a ligand-exchange intermediate for Sc(CH3)2Br(g) + Al(CH3)3(g) → Sc(CH3)3(g) + Al(CH3)2Br(g) (spin multiplicity 1, containing both the breaking and the forming bonds) was studied in ωB97X-D3(BJ), where its Al-Br distance (bond that the reaction forms) equals 2.51 Å and its Al-Br Mayer bond order (bond that the reaction forms) equals 0.47.